Simulation summary

DFT (r2SCAN) predicts that ZrMoSi2 [R-3m] (remark: without LO-TO splitting) has a highest Γ-point phonon frequency of 358 cm⁻¹. DFT (PBEsol) predicts that Ag$_2$CuIn [I$\bar{4}$m2, No. 119] (remark: without LO-TO splitting) has a highest Γ-point phonon frequency of 176 cm⁻¹.